{"formula": "CaNi4Sn6", "sg": "I-42m, No. 121", "case": "(001) face, 4.7 Å thick layer", "xc": "DFT-HSE06", "density of states within about 0.2 eV of the Fermi level [states/eV per atom]": 0.399}
{"formula": "UGeTe", "sg": "I4/mmm", "case": "(100) surface, 6.1 Å film", "xc": "DFT-PBEsol", "density of states within about 0.2 eV of the Fermi level [states/eV per atom]": 2.581, "spin polarisation near the Fermi level [%]": 84.95, "largest spin moment on one atom [μB]": 2.076}